First-principles data

r2SCAN+rVV10 run on Bi12Te17 [C2/m, no. 12], spin polarization neglected finished: formation energy per atom = -0.19 eV/atom
r2SCAN+rVV10 run on LiSr3AlSb2Se2 [P2/m, no. 10] finished: formation energy per atom = -1.50 eV/atom
r2SCAN run on ordered K0.5Li0.5S2 [C2/c, no. 15] finished: formation energy per atom = -0.73 eV/atom